Simulation summary

Calculations on O$_{4}$SiSn (space group Cmmm, No. 65) (-0.5% (001) biaxial strain) with DFT (PBEsol) yield a lowest zone-centre optic mode frequency (negative when imaginary) of 132.1 cm^-1 and an average electronic part of the relative permittivity of 4.058.